First-principles data

Crystal; Symmetry; Case; expt.; Theory; Remark; Result
TiSiO4; F-43m; -; -; DFT (PBE); doubtful; hole conductivity effective mass (directional harmonic mean) 1.659 mₑ
HTaO₃; R3̄; -; -; DFT (PBE); doubtful; hole conductivity effective mass (directional harmonic mean) 2.091 mₑ
21R-SiC; -; biaxially strained by -0.8% in the (0001) plane; unstrained SiC (4H, P63mc): hole mass 1 m_e (300 K); DFT (PBEsol); -; "hole conductivity effective mass (directional harmonic mean) 0.723 mₑ; ΔE vs. the undeformed cell 2.548 meV/atom; mean in-plane stress (negative in compression) -4.926 GPa"
Mg₂SrN₂; P4mm; -; -; DFT-LDA; doubtful; hole conductivity effective mass (directional harmonic mean) 1.154 mₑ
ordered Mo₀.₅W₀.₅SSe; P6̄m2; -; -; DFT (PBE); -; hole conductivity effective mass (directional harmonic mean) 0.726 mₑ
B-Nb₂O₅; -; uniaxial strain ε = -1.5% along [100]; -; BLYP; doubtful; hole conductivity effective mass (directional harmonic mean) 2.727 mₑ
VSr₃O₄; Pm3̄m; -; -; DFT (r2SCAN); -; "hole conductivity effective mass (directional harmonic mean) 3.851 mₑ; maximum spin magnetic moment on a single atom 2.493 Bohr magnetons"
SnSSe; Cc; -; -; DFT (PBEsol); doubtful; hole conductivity effective mass (directional harmonic mean) 0.431 mₑ
ordered NaTa₀.₅Nb₀.₅O₃; R3; -; -; DFT-LDA; doubtful; hole conductivity effective mass (directional harmonic mean) 3.088 mₑ
ordered CuIn₀.₅Al₀.₅Te₂; I4̄; [110] axis strained by +2.4%, remaining dimensions unchanged; -; DFT-LDA; doubtful: the gap is so narrow that the bands may be inverted; hole conductivity effective mass (directional harmonic mean) 0.106 mₑ
GaScO₃; C2/m; +3.38% [001]/[010] shear strain; -; DFT (PBEsol); doubtful; hole conductivity effective mass (directional harmonic mean) 1.348 mₑ
In3GaTeSe3; Pm; -0.75% biaxial strain in the (001) plane; -; r²SCAN+D3(BJ); -; "hole conductivity effective mass (directional harmonic mean) 0.238 mₑ; ΔE vs. the undeformed cell 0.939 meV/atom; mean in-plane stress (negative in compression) -0.652 GPa"
HfNiSi; F-43m; -1.5% biaxial strain in the (001) plane; -; DFT-LDA; -; hole conductivity effective mass (directional harmonic mean) 0.704 mₑ
ordered Sn₀.₁₂₅Ge₀.₁₂₅Si₀.₇₅O₂; C2; biaxially strained by -1% in the (010) plane; -; DFT (PBEsol); -; "hole conductivity effective mass (directional harmonic mean) 3.215 mₑ; ΔE vs. the undeformed cell 0.623 meV/atom; mean in-plane stress (negative in compression) -0.416 GPa"
Cu4ICl3; P-43m; -2% biaxial strain in the (111) plane; -; optB88-vdW; -; "hole conductivity effective mass (directional harmonic mean) 0.681 mₑ; ΔE vs. the undeformed cell 3.732 meV/atom; mean in-plane stress (negative in compression) -1.207 GPa"
Hg2SO4; P2/c; -3% biaxial strain in the (001) plane; -; r²SCAN+rVV10; -; hole conductivity effective mass (directional harmonic mean) 0.507 mₑ